DFT results

compound; space group; case; functional; remark; result
monoclinic Y2Sc3GaN6 (100) surface; C2/m; slab thickness = 20.6 Å; r²SCAN; -; EA 2.36 eV
orthorhombic InCrS3; Cmc21; -; r2SCAN+rVV10; -; net spin moment 0.60 μB/atom
Rb2MnHgCl6; Fm-3m; (100) surface, 14.4 Å film; PBEsol+DMFT; not the ground state; "largest screened d-shell local moment in the paramagnetic phase 4.830 Bohr magnetons; maximum instantaneous local moment of a d shell 4.848 Bohr magnetons"
tetragonal VCo4Al5 (110) surface; P4/mmm; slab thickness = 7.9 Å; PBEsol; -; density of electronic states g(E) within roughly 0.2 eV on either side of the Fermi level 0.704 states/eV per atom
orthorhombic Zr3TaSi2; Fmm2; W substitutional on Ta, substitution level 1/6; LDA; -; density of electronic states g(E) within roughly 0.4 eV on either side of the Fermi level 0.496 states/eV per atom
trigonal lithium hexafluorozirconate (10-11) surface; -; slab thickness = 12.6 Å; PBEsol; -; ionization potential 9.75 eV
MgLaRu; P31m; neutral H interstitial, 27-atom cell; r2SCAN+D3(BJ)-ATM; -; density of electronic states g(E) within roughly 0.4 eV on either side of the Fermi level 0.497 states/eV per atom
orthorhombic Co2Pt2Cu; Imm2; -; PET-OMat-S (machine-learned potential); -; average volume per atom 13.2 A^3/atom
orthorhombic V3Cr3Mn2; Pmmm; neutral vanadium vacancy (site 2 of 3), 32-site supercell; r²SCAN; -; "average outward movement of the atoms coordinating the defect site -0.030 Å; largest atomic shift in the host crystal 0.051 Å"
orthorhombic Ti2N2S (010) surface; Cmc21; slab thickness = 5.9 Å; r²SCAN; -; theoretical VBM–CBM gap 1.90 eV
In6N5As; P3m1; neutral N vacancy (site 2 of 5), 36-atom cell; r²SCAN; -; "average outward movement of the atoms coordinating the defect site -0.087 Å; largest atomic shift in the host crystal 0.191 Å"
monoclinic K2YSbS4; P2/m; neutral antisite Sb on the S sublattice (next to 2 Sb and 1 Y), relative to the pure elements, supercell of 32 atoms; PET-OMat-S (machine-learned potential); -; defect formation enthalpy ΔHf 2.67 eV